{"compound": "gaseous BI2", "system": "name: boron diiodide", "method": "ωB97M-V without VV10//ωB97X-D3(BJ)", "dipole moment μ [D]": 0.57}
{"compound": "NH₂/NH-terminated amorphous Si₃N₄ (4.3 NH₂/nm², 4.3 NH/nm²)", "system": "reaction C5H9O2* + H2 → tBuCOOH + H* at a full inhibitor layer of pivalic acid (bound by tBuCOOH + NH2* → C5H9O2* + NH3; 3.4 per nm²), 1.16 nm² cell, gas at 10 Pa", "method": "transition-state theory on optB88-vdW//r2SCAN+rVV10", "remark": "r2SCAN+rVV10 missed its lab check on layers' densities and losses; its edge-sharing tetrahedra may be unusually reactive; one patch of a glass that a learned potential made; the slab has a lower form", "Ea for desorption of the gaseous product (Arrhenius, 250 °C) [eV]": 1.08, "250 °C desorption rate constant of the gaseous product, as log10(k/s⁻¹)": 6.8}
{"compound": "transformation of surface-bound Ti(NH₂)I₄ into surface-bound Ti(HI)(NH)I₃ on the nitrogen/titanium-terminated (100) face of TiN", "method": "rev-vdW-DF2", "remark": "this method puts whole depositions too far uphill", "ΔrE for separately adsorbed species [eV]": 1.01}
{"compound": "a-InGaZnO₄ (cooling rate 270 K/ps)", "system": "O atom (bonded to 1 Ga and 3 Zn at 1.88 to 2.11 Å), defect-free, quenched sample 8", "method": "LAK on r2SCAN geometries", "remark": "such values missed their lab check; a learned potential made the glass", "¹⁷O quadrupole coupling constant (C_Q) [MHz]": -1.59}
{"compound": "clean W(110)", "system": "O atom (in CO; bonded to C, and to W of the surface) of reacted tricarbonyl(1,3-cyclohexadiene)ruthenium (split into C8H8O2Ru (on W) and CO (on W)), coverage 0.88 per nm²", "method": "PBEsol ΔSCF on r2SCAN+rVV10 geometries", "remark": "its lab check passed, but had no case like this; other products may be lower", "Fermi-referenced O 1s XPS binding energy calibrated to a single measured peak [eV]": 531.16}
{"compound": "cubic Sc2O3", "space_group": "Ia-3", "system": "N on O's site next to a vacancy of O, charge +1, atom: O with 4 Sc at 1.97 to 2.21 Å, 4.3 Å from the defect", "method": "PBEsol ΔSCF on r2SCAN geometries", "remark": "such values missed their lab check", "O 1s core-level shift relative to the perfect crystal [eV]": 0.56}
{"compound": "gas-phase dissociative ionization e⁻ + WCl5(NHMe2) → WCl4(NHMe2)⁺ + Cl + 2 e⁻", "method": "r2SCAN-D4//ωB97X-D3(BJ)", "remark": "not checked against measurements", "Eth (thermochemical, 0 K) [eV]": 10.15}
{"compound": "rutile-phase TiO₂ containing 1 Y in place of Ti and 1 Cl in place of O per 8 formula units", "system": "lowest arrangement found, stress-free, space group Cm, the ideal rutile cell's axes a ≤ b", "method": "LDA", "remark": "not checked against measurements; the cell is polar, so this may be a frozen ferroelectric's response; undoped rutile TiO2 comes out much too soft; includes local shifts around the defects", "ionic polarization calculated from formal charges [μC/cm2]": 18.2}